Simulation summary

When the reaction Ge-Ge + NH3 → Ge-NH2 + H-Ge of one molecule with one Ge-Ge bond in GeSe in non-crystalline form (at one 2.5 Å bond picked for a low transition state, with the attacked Ge bonded to 4 Ge, and the leaving Ge to 3 Se and 1 Ge at angles of 92°, 93° and 148° to the bond, with the molecule beside it, before it reacts) is calculated with r²SCAN+rVV10 (remark: a learned potential made the glass), the Ge···Ge separation between the attacked centre and the departing atom is 2.56 Å, the Ge–N distance (attacked atom to the molecule's N) is 2.12 Å, the N(molecule)–H(transferred) distance is 1.03 Å and the distance of the transferred hydrogen atom from the leaving germanium atom is 3.07 Å.